Simulation summary

When a coherent epitaxial V film on Pt(100) is calculated with GGA-PBEsol (remark: the same calculation in r2SCAN+rVV10 missed its lab check on wetting), the wetting energy per atom for monolayer 1 (relative to unstrained bulk metal, negative if wetting is favorable) is -0.10 eV, the change in surface energy on adding the first monolayer, relative to the bulk metal is -0.21 J/m² and the energy per atom for the first ML to go subsurface, under the outermost substrate layer is -1.80 eV.
We ran RPBE on a coherent epitaxial Zn film on Cu(111) (remark: the same calculation in r2SCAN+rVV10 missed its lab check on wetting) and found that its wetting energy per atom for monolayer 1 (relative to unstrained bulk metal, negative if wetting is favorable) is -0.29 eV, its layer 2 addition energy per atom, relative to the equilibrium bulk metal is -0.07 eV, its layer 3 addition energy per atom, relative to the equilibrium bulk metal is 0.05 eV, its change in surface energy on adding the first monolayer, relative to the bulk metal is -0.78 J/m², its E$_b$ per atom at 1 ML vs. free atoms (positive = bound) is 1.03 eV and its energy per atom for the first ML to go subsurface, under the outermost substrate layer is 0.25 eV.
We ran GGA-PBEsol on a coherent epitaxial Ni film on Co(0001) (remark: the same calculation in r2SCAN+rVV10 missed its lab check on wetting) and found that its wetting energy per atom for monolayer 1 (relative to unstrained bulk metal, negative if wetting is favorable) is -0.12 eV, its layer 2 addition energy per atom, relative to the equilibrium bulk metal is 0.02 eV, its layer 3 addition energy per atom, relative to the equilibrium bulk metal is 0.01 eV, its change in surface energy on adding the first monolayer, relative to the bulk metal is -0.36 J/m², its E$_b$ per atom at 1 ML vs. free atoms (positive = bound) is 5.58 eV and its energy per atom for the first ML to go subsurface, under the outermost substrate layer is 0.16 eV.
When a coherent epitaxial Pd film on Nb(100) is calculated with rev-vdW-DF2 (remark: the same calculation in r2SCAN+rVV10 missed its lab check on wetting), the wetting energy per atom for monolayer 1 (relative to unstrained bulk metal, negative if wetting is favorable) is -1.22 eV, the layer 2 addition energy per atom, relative to the equilibrium bulk metal is -0.19 eV, the layer 3 addition energy per atom, relative to the equilibrium bulk metal is 0.17 eV, the change in surface energy on adding the first monolayer, relative to the bulk metal is -1.80 J/m², the E$_b$ per atom at 1 ML vs. free atoms (positive = bound) is 5.24 eV and the energy per atom for the first ML to go subsurface, under the outermost substrate layer is 1.35 eV.
When a coherent epitaxial Rh film on Re(0001) is calculated with rev-vdW-DF2 (remark: the same calculation in r2SCAN+rVV10 missed its lab check on wetting), the wetting energy per atom for monolayer 1 (relative to unstrained bulk metal, negative if wetting is favorable) is -0.61 eV, the layer 2 addition energy per atom, relative to the equilibrium bulk metal is 0.25 eV, the layer 3 addition energy per atom, relative to the equilibrium bulk metal is -0.02 eV, the change in surface energy on adding the first monolayer, relative to the bulk metal is -1.47 J/m², the E$_b$ per atom at 1 ML vs. free atoms (positive = bound) is 6.72 eV and the energy per atom for the first ML to go subsurface, under the outermost substrate layer is 0.57 eV.
We ran rev-vdW-DF2 on a coherent epitaxial W film on Os(0001) (remark: the same calculation in r2SCAN+rVV10 missed its lab check on wetting) and found that its wetting energy per atom for monolayer 1 (relative to unstrained bulk metal, negative if wetting is favorable) is 0.19 eV, its layer 2 addition energy per atom, relative to the equilibrium bulk metal is 0.34 eV, its layer 3 addition energy per atom, relative to the equilibrium bulk metal is 0.44 eV, its change in surface energy on adding the first monolayer, relative to the bulk metal is 0.46 J/m², its E$_b$ per atom at 1 ML vs. free atoms (positive = bound) is 8.54 eV and its energy per atom for the first ML to go subsurface, under the outermost substrate layer is -0.23 eV.
When a coherent epitaxial Pt film on W(100) is calculated with r2SCAN+rVV10 (remark: this method missed its lab check on wetting; the slab's magnetism may be an artefact), the wetting energy per atom for monolayer 1 (relative to unstrained bulk metal, negative if wetting is favorable) is -1.39 eV, the layer 2 addition energy per atom, relative to the equilibrium bulk metal is -0.17 eV, the layer 3 addition energy per atom, relative to the equilibrium bulk metal is 0.40 eV, the change in surface energy on adding the first monolayer, relative to the bulk metal is -2.23 J/m², the E$_b$ per atom at 1 ML vs. free atoms (positive = bound) is 7.50 eV and the energy per atom for the first ML to go subsurface, under the outermost substrate layer is 2.09 eV.
When pseudomorphic Al/θ-TaN(0001) with a clean, Ta-terminated substrate is calculated with RPBE (remark: the same calculation in r2SCAN+rVV10 missed its lab check on wetting), the wetting energy per atom for monolayer 1 (relative to unstrained bulk metal, negative if wetting is favorable) is -0.87 eV, the layer 2 addition energy per atom, relative to the equilibrium bulk metal is -0.15 eV, the layer 3 addition energy per atom, relative to the equilibrium bulk metal is -0.03 eV, the change in surface energy on adding the first monolayer, relative to the bulk metal is -1.89 J/m² and the E$_b$ per atom at 1 ML vs. free atoms (positive = bound) is 4.03 eV.
When pseudomorphic Re on Pd(100) is calculated with rev-vdW-DF2 (remark: the same calculation in r2SCAN+rVV10 missed its lab check on wetting), the wetting energy per atom for monolayer 1 (relative to unstrained bulk metal, negative if wetting is favorable) is 1.24 eV, the layer 2 addition energy per atom, relative to the equilibrium bulk metal is -0.25 eV, the change in surface energy on adding the first monolayer, relative to the bulk metal is 2.60 J/m², the E$_b$ per atom at 1 ML vs. free atoms (positive = bound) is 6.84 eV and the energy per atom for the first ML to go subsurface, under the outermost substrate layer is -1.29 eV.
When a coherent epitaxial Au film on Pd(111) is calculated with r2SCAN+rVV10 (remark: this method missed its lab check on wetting; the program warned about an electronic state; the slab's magnetism may be an artefact), the wetting energy per atom for monolayer 1 (relative to unstrained bulk metal, negative if wetting is favorable) is -0.33 eV, the layer 2 addition energy per atom, relative to the equilibrium bulk metal is -0.01 eV, the layer 3 addition energy per atom, relative to the equilibrium bulk metal is 0.08 eV, the change in surface energy on adding the first monolayer, relative to the bulk metal is -0.82 J/m², the E$_b$ per atom at 1 ML vs. free atoms (positive = bound) is 4.15 eV and the energy per atom for the first ML to go subsurface, under the outermost substrate layer is 0.26 eV.
When a coherent epitaxial Os film on Zr(0001) is calculated with GGA-PBEsol (remark: the same calculation in r2SCAN+rVV10 missed its lab check on wetting), the wetting energy per atom for monolayer 1 (relative to unstrained bulk metal, negative if wetting is favorable) is 0.95 eV, the layer 2 addition energy per atom, relative to the equilibrium bulk metal is 1.91 eV, the layer 3 addition energy per atom, relative to the equilibrium bulk metal is 1.05 eV, the change in surface energy on adding the first monolayer, relative to the bulk metal is 1.74 J/m², the E$_b$ per atom at 1 ML vs. free atoms (positive = bound) is 8.51 eV and the energy per atom for the first ML to go subsurface, under the outermost substrate layer is -0.70 eV.
When a coherent epitaxial Zn film on Hf(0001) is calculated with rev-vdW-DF2 (remark: the same calculation in r2SCAN+rVV10 missed its lab check on wetting), the wetting energy per atom for monolayer 1 (relative to unstrained bulk metal, negative if wetting is favorable) is -0.31 eV, the layer 2 addition energy per atom, relative to the equilibrium bulk metal is -0.02 eV, the layer 3 addition energy per atom, relative to the equilibrium bulk metal is -0.01 eV, the change in surface energy on adding the first monolayer, relative to the bulk metal is -0.57 J/m², the E$_b$ per atom at 1 ML vs. free atoms (positive = bound) is 1.41 eV and the energy per atom for the first ML to go subsurface, under the outermost substrate layer is 0.45 eV.
We ran GGA-PBEsol on pseudomorphic Ru on bare TiC(100) (remark: the same calculation in r2SCAN+rVV10 missed its lab check on wetting) and found that its wetting energy per atom for monolayer 1 (relative to unstrained bulk metal, negative if wetting is favorable) is 1.26 eV, its layer 2 addition energy per atom, relative to the equilibrium bulk metal is 0.05 eV, its layer 3 addition energy per atom, relative to the equilibrium bulk metal is 0.71 eV, its change in surface energy on adding the first monolayer, relative to the bulk metal is 2.17 J/m² and its E$_b$ per atom at 1 ML vs. free atoms (positive = bound) is 6.51 eV.
We ran rev-vdW-DF2 on a coherent epitaxial Rh film on Ta(110) (remark: the same calculation in r2SCAN+rVV10 missed its lab check on wetting) and found that its wetting energy per atom for monolayer 1 (relative to unstrained bulk metal, negative if wetting is favorable) is -0.75 eV, its layer 2 addition energy per atom, relative to the equilibrium bulk metal is 0.74 eV, its layer 3 addition energy per atom, relative to the equilibrium bulk metal is 0.22 eV, its change in surface energy on adding the first monolayer, relative to the bulk metal is -1.56 J/m², its E$_b$ per atom at 1 ML vs. free atoms (positive = bound) is 6.86 eV and its energy per atom for the first ML to go subsurface, under the outermost substrate layer is 0.34 eV.
When a coherent epitaxial Ti film on Au(110) is calculated with GGA-PBEsol (remark: the same calculation in r2SCAN+rVV10 missed its lab check on wetting), the wetting energy per atom for monolayer 1 (relative to unstrained bulk metal, negative if wetting is favorable) is -0.05 eV, the layer 2 addition energy per atom, relative to the equilibrium bulk metal is 0.30 eV, the layer 3 addition energy per atom, relative to the equilibrium bulk metal is -0.44 eV, the change in surface energy on adding the first monolayer, relative to the bulk metal is -0.07 J/m², the E$_b$ per atom at 1 ML vs. free atoms (positive = bound) is 5.87 eV and the energy per atom for the first ML to go subsurface, under the outermost substrate layer is -0.80 eV.
We ran r2SCAN+rVV10 on a coherent epitaxial Pt film on Pd(100) (remark: this method missed its lab check on wetting; the program warned about an electronic state; the slab's magnetism may be an artefact) and found that its wetting energy per atom for monolayer 1 (relative to unstrained bulk metal, negative if wetting is favorable) is 0.12 eV, its layer 2 addition energy per atom, relative to the equilibrium bulk metal is 0.03 eV, its layer 3 addition energy per atom, relative to the equilibrium bulk metal is -0.01 eV, its change in surface energy on adding the first monolayer, relative to the bulk metal is 0.25 J/m², its E$_b$ per atom at 1 ML vs. free atoms (positive = bound) is 5.99 eV and its energy per atom for the first ML to go subsurface, under the outermost substrate layer is -0.16 eV.